DFT results

r2SCAN meta-GGA gives Y3Ta3OsIr4PtSb6 (space group Pmm2, orthorhombic) an enthalpy of formation of -0.85 eV per atom. r2SCAN meta-GGA predicts that LiNbRhTl (space group F-43m, cubic) has an enthalpy of formation of -0.22 eV per atom. r2SCAN meta-GGA gives BeCr2S4 (space group Fd-3m, cubic) an enthalpy of formation of -1.10 eV per atom. r2SCAN meta-GGA gives Pb4Hf3TiO12 (space group Pc, monoclinic) an enthalpy of formation of -2.70 eV per atom. r2SCAN+U+rVV10 gives SrNiO3 (space group C2/m, monoclinic) an enthalpy of formation of -1.83 eV per atom. r2SCAN meta-GGA predicts that Cs2Ba2Mg7Ga4F24 (space group Fd-3m, cubic) has an enthalpy of formation of -3.33 eV per atom. r2SCAN+rVV10 gives AgGaSi2P4 (space group Pc, monoclinic) an enthalpy of formation of -0.25 eV per atom. r2SCAN+U gives Cu3Ti2Nb2O12 (space group Pn-3, cubic) an enthalpy of formation of -2.39 eV per atom. r2SCAN+rVV10 gives NaW2SbO8 (space group P1, triclinic) an enthalpy of formation of -2.13 eV per atom. r2SCAN meta-GGA predicts that TiTaVO6 (space group P42nm, tetragonal) has an enthalpy of formation of -3.08 eV per atom. r2SCAN meta-GGA predicts that NaSrLaZn3O6 (space group P1, triclinic) has an enthalpy of formation of -2.23 eV per atom. r2SCAN meta-GGA predicts that HfTiMoC3 (space group P-3m1, trigonal) has an enthalpy of formation of -0.75 eV per atom. r2SCAN meta-GGA predicts that AlSiCN (space group Pmc21, orthorhombic) has an enthalpy of formation of -0.94 eV per atom. DFT-LDA predicts that CaPt2Be2 (space group I4/mmm, tetragonal) has an enthalpy of formation of -0.75 eV per atom. r2SCAN meta-GGA gives SmSbS3 (space group P21/c, monoclinic) an enthalpy of formation of -1.28 eV per atom. HSE06 hybrid DFT gives Zn3H2I4 (space group Fdd2, orthorhombic) an enthalpy of formation of -0.48 eV per atom. r2SCAN meta-GGA gives Mg2BeN2 (space group I4/mmm, tetragonal) an enthalpy of formation of -0.97 eV per atom. optB86b-vdW predicts that Mo3S3Br (space group R-3, rhombohedral) has an enthalpy of formation of -0.75 eV per atom. r2SCAN meta-GGA gives ScTiRuIr (space group F-43m, cubic) an enthalpy of formation of -0.93 eV per atom. DFT (PBEsol) predicts that In3O2 (space group I4/mmm, tetragonal) has an enthalpy of formation of -0.84 eV per atom. r2SCAN meta-GGA predicts that CoRuSi3 (space group P-4c2, tetragonal) has an enthalpy of formation of -0.33 eV per atom. HSE06 hybrid DFT gives Y16O21N2 (space group P1, triclinic) an enthalpy of formation of -3.45 eV per atom. r2SCAN+rVV10 gives AgBS2 (space group I-42d, tetragonal) an enthalpy of formation of -0.34 eV per atom. r2SCAN meta-GGA gives MnIn2O4 (space group Fd-3m) an enthalpy of formation of -1.86 eV per atom. r2SCAN meta-GGA predicts that Co3Si2P4 (space group P21/c, monoclinic) has an enthalpy of formation of -0.39 eV per atom. r2SCAN+rVV10 gives Hg3CdAu8O16 (space group P-4, tetragonal) an enthalpy of formation of -0.41 eV per atom. r2SCAN+rVV10 gives Nb2O3F3 (space group R-3m) an enthalpy of formation of -3.15 eV per atom. HSE06 hybrid DFT gives La2ScGa5O12 (space group C2, monoclinic) an enthalpy of formation of -2.62 eV per atom. r2SCAN meta-GGA predicts that CsY2Ag3Te5 (space group Cmcm, orthorhombic) has an enthalpy of formation of -1.06 eV per atom. r2SCAN+rVV10 predicts that Pb5Bi4Ge2Te13 (space group P1, triclinic) has an enthalpy of formation of -0.28 eV per atom. r2SCAN meta-GGA gives ScPt3H (space group Pm-3m, cubic) an enthalpy of formation of -0.79 eV per atom. r2SCAN+U predicts that Ni10Ge3O16 (space group R-3m, rhombohedral) has an enthalpy of formation of -1.49 eV per atom.